sodium manganese silicate in Pc | r²SCAN+U shifted to the HSE06 gap | onset of direct absorption at 1 per μm 4.30 eV | theoretical onset above band gap 0.28 eV | onset of direct absorption at 10 per μm 6.62 eV | direct absorption at 589 nm 0.00 per μm | efficiency of an ideal solar cell 0.5 μm thick by direct absorption 0.0 %
C7H6N2O2S in Pna21 | r²SCAN+rVV10 | distance to the next valence band 0.00 eV
TaZn8 in I4/mmm | r2SCAN meta-GGA | mean Bader charge (Ta) 0.74 e | mean Bader charge (Zn) -0.09 e
LaNbSn3 in P63/mmc | r2SCAN meta-GGA | reflectance (450 nm) 59 % | reflectance (550 nm) 56 % | reflectance (633 nm) 52 % | reflectance (650 nm) 53 %
AmBr3K in Cmcm | r²SCAN+rVV10 | band centre from the valence band top (filled shells, Br 4p) -4.64 eV
Cl5CrCs2 in P4/mmm | r²SCAN+U+rVV10 | nearest neighbours (Cr–Cl) 2.35 Å | nearest neighbours (Cs–Cl) 3.54 Å
Ga3InMg2 in C2/c | r2SCAN meta-GGA | mean Bader basin volume (Mg) 7.2 Å³ | mean Bader basin volume (In) 31.2 Å³ | mean Bader basin volume (Ga) 24.5 Å³
Br3PdTl in C2/c | r²SCAN+rVV10 | distance to the next valence band 0.26 eV